Calculated properties

Hg (elemental mercury) in P4/mmm by r2SCAN -> density 12.37 g/cm³, energy above competing phases 11 meV/atom, cohesive energy 0.46 eV/atom, states at Fermi level 0.28 per eV per atom [experimental value: Hg (solid, R-3m): density 14.19 g/cm³ (solid, below melting point), cohesive energy 0.694 eV per atom]
La2S3 (lanthanum(III) sulfide) in Ia-3 by r2SCAN+rVV10 -> density 4.13 g/cm³, energy above competing phases 73 meV/atom, cohesive energy 6.00 eV/atom [experimental value: La2S3 (phase not stated): cohesive energy 683.6 kcal/mol, or 5.9288 eV per atom; La2S3 (γ, I-43d): density 4.93 g/cm³]